Simulation summary

Al1 Ga6 Mg1 [P4/mmm] by DFT (PBEsol) → density of states N(E) averaged over approximately EF ± 0.4 eV 0.379 states/eV per atom
Heusler FeCo2Ge [Fm-3m], Cu substituting for Fe, 1 in 8 by DFT (r2SCAN) → substitution energy E_sub 0.9 eV
Co7 Ni4 Ru1 [P3m1], Ag incorporated on the Ni sublattice (AgNi) (site 4 of 4), 25% Ag by DFT (PBEsol) (remark: doubtful) → density of states N(E) averaged over approximately EF ± 0.4 eV 1.066 states/eV per atom, spin polarisation near the Fermi level -47.07 %, M_tot per cell 12.84 μ_B
FrRbK2Br3Cl [Pm] by DFT (r2SCAN) → θD^el 140.8 K
ordered Cd₀.₇₅Hg₀.₂₅Se₀.₂₅Te₀.₇₅ [P1], Sb incorporated on the Te sublattice (SbTe) (site 1 of 3), 1 in 12 by DFT (r2SCAN) → length of lattice vector a 4.554 Å, cell length b 7.899 Å, c-axis length 7.933 Å, mean dopant-site bond length (CN = 4) 2.753 Å, ΔV_atom/V_atom -0.261 %
Ca1 Ga2 Mg5 [Immm], Cd incorporated on the Ga sublattice (CdGa), 1 in 6 by DFT (r2SCAN) → density of states N(E) averaged over approximately EF ± 0.4 eV 0.309 states/eV per atom
ordered Mg₀.₇₅Zn₀.₂₅O [R3m], Ag incorporated on the Mg sublattice (AgMg) (site 2 of 6), 16.7% Ag by HSEsol → calculated energy separation between the highest filled and lowest empty states 1.711 eV, M_tot per cell 1 μ_B, largest single-site spin moment (m_max) 0.409 μ_B
Cl1 Sb1 Se1 [C2/m], isolated sheet, 2 layers by rVV10 → IP 6.1 eV
Au2 Sb1 Sn2 [Cmc2₁], Pb incorporated on the Sn sublattice (PbSn) (next to 3 Au and 1 Sb), 1 in 12 by hybrid DFT (HSE06) (remark: doubtful: it includes the strain energy of another functional's geometry) → substitution energy E_sub 0.1 eV
Ag2 Al1 Cu3 [P2/m], (110) facet, 9.4 Å film by MACE-MPA-0 (machine-learned potential) → surface energy 1.0 J/m2
La1 Pd4 Sr3 [P4/mmm], neutral vacant Sr site (VSr) (8-fold site), 32-atom cell, from the pure elements by DFT (PBEsol) → E_f 2.5 eV
Al1 As1 Ga2 Te3 [Cm], (010) facet, 6.1 Å film by MS0 → IP 4.8 eV
La1 Mg1 Zn1 [P31m], Ni incorporated on the Zn sublattice (NiZn) (next to 6 La and 3 Mg), 1 in 9 by DFT (PBEsol) → substitution energy E_sub 0.1 eV
Li1 Na4 O5 Sb1 [Cm] by SCAN (remark: doubtful: it includes the strain energy of another functional's geometry) → E_f -1.8 eV/atom
Fe3 N2 [Pnma], (100) facet, 11.4 Å film by HISS → density of states N(E) averaged over approximately EF ± 0.2 eV 0.066 states/eV per atom, spin polarisation near the Fermi level -44.84 %, largest single-site spin moment (m_max) 3.221 μ_B
B2 Mn1 O6 Ti1 [R3̄], neutral antisite Ti on the Mn sublattice (TiMn), 40-atom cell by DFT (PBEsol) → M_tot per cell 17 μ_B, largest single-site spin moment (m_max) 4.202 μ_B
ordered Sn₀.₆Ge₀.₄Se₂ [P3̄m1] by rVV10 → length of lattice vector a 3.903 Å, c-axis length 28.95 Å
silver indium selenide (AgInSe₂) [R3m], (112̄0) facet, 8.6 Å film by DFT (r2SCAN) → nearest-neighbor distance averaged over all atoms 2.557 Å, slab thickness d between the centres of the outermost atoms 7.700 Å, shortest interatomic distance 2.488 Å
Cd4 Se5 Te1 Zn2 [P3m1], P incorporated on the Se sublattice (PSe) (site 2 of 5), 1 in 15 by DFT (r2SCAN) → substitution energy E_sub 2.0 eV
In2 La2 Pd1 [C2/m], (010) facet, 8.0 Å film by r2SCAN+SOC → density of states N(E) averaged over approximately EF ± 0.2 eV 0.748 states/eV per atom
CaFe₄Sb₁₂ skutterudite by DFT (LDA) → density of states N(E) averaged over approximately EF ± 0.4 eV 0.775 states/eV per atom, spin polarisation near the Fermi level -35.34 %, largest single-site spin moment (m_max) 0.494 μ_B
ordered W₀.₆Mo₀.₄ [Fmmm] by optB88-vdW (remark: doubtful: it includes the strain energy of another functional's geometry) → E_f 0.0 eV/atom
chalcopyrite CuBSe₂, Ga incorporated on the Cu sublattice (GaCu), 1 in 8 by r2SCANh → calculated maximum bandgap in the neighbourhood of the Fermi energy 0.389 eV, calculated energy separation between the highest filled and lowest empty states 0.000 eV
Al1 Ba1 In1 Te4 [P4/nbm] by DFT (r2SCAN) → calculated direct band gap 1.464 eV